Calculated properties

## Y8Cu3Au3Zn2 [I4/mmm]
rev-vdW-DF2 results
density of states N(E) averaged over approximately EF ± 0.4 eV: 0.734 states/eV per atom

## TlHfSe2Cl [P2_1/m]
HSE results
E_form: -1.4 eV atom⁻¹

## MnGeS4 [C2/m]
HSE results
highest spin magnetic moment among all atomic sites: 3.380 Bohr magnetons

## Ca2LaRh [Cmcm]
PET-OMAD-S (machine-learned potential) results
remark: without LO-TO splitting
highest Γ-point phonon frequency: 188 cm⁻¹

## Nb5Ru [P4/mmm]
GGA-PBEsol results
bulk modulus K: 208 GPa

## Rb4GaI5 [I4], (100) surface, 16.9 Å film
HSE results
theoretical minimum vertical band gap: 3.960 eV

## CdMnBr4 [R-3m], Fe substituting for Mn, 1 in 4
r2SCAN+rVV10 results
a-axis lattice constant: 3.901 Å
unit-cell edge length c: 37.72 Å
average nearest-neighbor distance at the 6-coordinate dopant site: 2.652 Å
relative change in mean atomic volume: -0.791 %

## MgNi4Ga3 [R-3m], (10-10) face, 5.9 Å thin film
HISS results
theoretical band-gap energy: 0.0 eV

## V2Ni3PtSi6 [Fmm2]
PET-OMat-S (machine-learned potential) results
volume per atom: 14 Å^3/atom

## ordered Ge0.5Si0.5O2 [P-42_1m], neutral O vacancy (next to 1 Ge and 2 Si), 24-atom simulation cell
r²SCAN results
mean radial shift ⟨Δr⟩ of the defect's first neighbours (negative if inward): -0.043 Å
largest host-atom relaxation distance: 0.437 Å

## SnB4O7 [Pmn21], Zn substituting for B (site 1 of 2), 1 in 16
r²SCAN results
theoretical widest band gap in the vicinity of the Fermi level: 3.330 eV
theoretical E_LUMO − E_HOMO: 0.452 eV

## TaVMo8Si6 [C2], neutral Si vacancy (next to 8 Mo, 1 Ta and 1 V), 32-atom cell
r²SCAN results
density of states N(E) averaged over approximately EF ± 0.4 eV: 0.615 states/eV per atom

## MgCu2SiS2Se2 [Fmm2]
HSE results
theoretical band-gap energy: 2.4 eV

## Tl4ZrTe4 [C2/m], (110) face, 16.2 Å thin film
TM results
remark: doubtful: it includes the strain energy of another functional's geometry
γ_surf: 0.4 J/m^2

## ordered BaLaSb0.25As0.75 [Amm2]
r2SCAN+SOC results
density of states N(E) averaged over approximately EF ± 0.4 eV: 0.893 states/eV per atom
formation energy referenced to the I4/mmm phases of BaLaSb and BaLaAs: 7.363 meV atom⁻¹

## HfTiNbN3 [P3m1], (11-20) face, 7.7 Å thin film
HSEsol+SOC results
remark: doubtful: it includes the strain energy of another functional's geometry
γ_surf: 2.8 J/m^2